DFT results

Q: What does r²SCAN give for DyRhIn (P-62m) (remark: has imaginary modes)?
A: The largest imaginary phonon frequency is -25 1/cm and the highest lattice vibrational frequency is 199 1/cm.